Q: What does DFT-HSE06 give for defect chalcopyrite HgGa2Te4 [I-4]?
A: The computed E$_{gap}$ is 1.5 eV.

Q: What does DFT-PBE give for sulfamide (O$_{2}$N$_{2}$H$_{4}$S)?
A: The computed E$_{gap}$ is 5.0 eV.